First-principles data

r2SCAN+rVV10 predicts that a free-standing (101) film of 8 cation layers cut from polar orthorhombic (Pca21) Hf0.5Zr0.5O2 (polar axis c, Hf and Zr in alternate planes, with 1 × (NH2⁻ added on the positive face and H⁺ added on the negative face) per 37 Å² cell) (remark: not checked against measurements) has a mean cation Bader charge in cation layer 1 (counted from the polarization's positive face) of 2.60 e, a mean cation Bader charge in cation layer 2 (counted from the polarization's positive face) of 2.64 e, a mean cation Bader charge in cation layer 3 (counted from the polarization's positive face) of 2.67 e, a mean cation Bader charge in cation layer 4 (counted from the polarization's positive face) of 2.67 e, a mean cation Bader charge in cation layer 5 (counted from the polarization's positive face) of 2.67 e and a mean cation Bader charge in cation layer 6 (counted from the polarization's positive face) of 2.67 e. r2SCAN+rVV10 predicts that an unsupported 3-cation-layer (001) slab cleaved from ferroelectric o-ZrO2 (Pca21) (polar axis c, with 1 × (OH⁻ added on the positive face and H⁺ added on the negative face) per 27 Å² cell) (remark: not checked against measurements) has a mean cation Bader charge in cation layer 1 (counted from the polarization's positive face) of 2.64 e, a mean cation Bader charge in cation layer 2 (counted from the polarization's positive face) of 2.68 e and a mean cation Bader charge in cation layer 3 (counted from the polarization's positive face) of 2.64 e. r2SCAN+rVV10 gives a free-standing (111) film of 5 cation layers cut from polar orthorhombic (Pca21) HfO2 (polar axis c, with 4 H2O taken up on each face per 45 Å² cell) (remark: not checked against measurements) a mean cation Bader charge in cation layer 1 (counted from the polarization's positive face) of 2.66 e, a mean cation Bader charge in cation layer 2 (counted from the polarization's positive face) of 2.66 e, a mean cation Bader charge in cation layer 3 (counted from the polarization's positive face) of 2.66 e, a mean cation Bader charge in cation layer 4 (counted from the polarization's positive face) of 2.67 e and a mean cation Bader charge in cation layer 5 (counted from the polarization's positive face) of 2.67 e.